First-principles data

## clean Si(001)-2×1, band of the Si-H stretch of SiH bonded to C and two Si (one mode per cell) at the reacting site after the step Si2H6(g) → Si2H5* + H* (at the two atoms of one dimer (bare Si and bare C)), 2.4 nm² cell
r2SCAN+rVV10 results
remark: the product may have lower forms
harmonic frequency: 2157 1/cm
fundamental frequency in the Morse oscillator model: 2078 1/cm
harmonic vibrational frequency upon H-to-D isotopic substitution: 1549 1/cm